DFT results

WTiIr2O8 (001) surface (space group Immm), 9.8 Å film by PET-OMat-S (machine-learned potential) => surface energy 1.06 J/m²
anhydrite (CaSO4), (100) slab, 10.5 Å film by PBEsol => ionization potential 7.45 eV
Cd2Hg3ZnSe3Te3 (space group Cm) by PBEsol => energy of formation -0.30 eV per atom
W2Mo2S5Se3, substitutional iodine impurity at the selenium site (site 2 of 3) in a sheet, 16.7% I by r2SCAN (remark: doubtful) => ionization potential 4.23 eV
ordered WS0.5Se1.5 (space group P-6m2), substitutional tellurium impurity at the selenium site (site 3 of 3), 1 in 18 by optB88-vdW (remark: doubtful: it includes the strain energy of another functional's geometry) => substitution energy 1.01 eV
CoCu2 (001) surface (space group I4/mmm), 16.9 Å film by PBE => work function 4.55 eV
tetragonal GeO2 (100) surface, 20.1 Å film by SCAN => electron affinity 6.70 eV
Mg3Cd (space group P63/mmc), (0001) surface, 10.2 Å film by RPBE => work function 3.32 eV
GeSc2Se2Te2 (100) surface (space group Imm2), 8.3 Å film by PBE => electron affinity 4.04 eV
WGeSi (space group C2/m), Sb substituting for Ge, 1 in 12 by r2SCAN => density of states within about 0.4 eV of the Fermi level 0.169 states/eV per atom
B2 W0.5Mo0.5 (110) surface, 11.1 Å film by PET-OMat-S (machine-learned potential) => surface energy 3.00 J/m²
L12 Mg3In, neutral boron interstitial, 32-atom cell, In-rich by PBEsol => defect formation energy 1.27 eV
SnCSi6 (space group P-42m), neutral vacant carbon site, 32-atom cell by PBE => mean outward shift of the defect site's first shell of neighbours -0.009 Å, largest shift of a host atom 0.407 Å
ordered Mg0.5Cd0.5O (110) surface (space group P4/mmm), 9.2 Å film by PW91 (remark: doubtful: it includes the strain energy of another functional's geometry) => surface energy 0.45 J/m²
Sr2CdSi2O7 (space group P-421m) by LAK => mean electron mass 0.46 electron masses
InGaAsSb (space group P3m1) by PBEsol (remark: doubtful: it includes the strain energy of another functional's geometry) => energy of mixing from Ga2AsSb and In2AsSb in the P3m1 structure 61.61 meV/atom